DFT results

1. surface reaction CH2NCHC(CH2)O* + O* ⟶ CH2C(O)CHNCH* + OH* on the Cu(111) slab: optB88-vdW//rev-vdW-DF2 (remark: not checked against measurements) ΔE of reaction with adsorbates at infinite separation 0.20 eV